Simulation summary

Crystal & System & Functional & Remark & Lower limit of log10 of the uptake rate on Ru(0001) over that on fluorinated SiO2 (150 °C) & Lower limit of log10 of the uptake rate on Ru(0001) over that on fluorinated SiO2 (250 °C) & Lower limit of log10 of the uptake rate on Ru(0001) over that on fluorinated SiO2 (350 °C) & Upper limit of log10 of the uptake rate on Ru(0001) over that on fluorinated SiO2 (150 °C) & Upper limit of log10 of the uptake rate on Ru(0001) over that on fluorinated SiO2 (250 °C) & Upper limit of log10 of the uptake rate on Ru(0001) over that on fluorinated SiO2 (350 °C) \\
\hline
bare Ru(0001) versus amorphous SiO2 with 4.1 F per nm² & initial uptake of RuO4 with no inhibitor, partial pressure of the precursor: 10 Pa & transition-state theory on rev-vdW-DF2//r2SCAN+rVV10 (no better than guessing on published processes) & this method missed its lab check on sticking probabilities; first steps on ideal surfaces, not a film's selectivity; one patch of a glass that a learned potential made; the limits are for a further step that takes 1 s or no time; the slab has a lower form; this approach missed its lab check on selectivity; uptake on Ru(0001) may be too high; uptake on fluorinated SiO2 may be too high & 12.4 & 10.8 & 9.7 & 25.1 & 23.5 & 22.4 \\